DFT results

* anti-Th3P4-type La4Sb3, (111) face: r2SCAN+rVV10 surface energy σ 1.10 J m-2
* CuB4O7 [Cmcm, no. 63], (310) face: r2SCAN+U surface energy σ 0.71 J m-2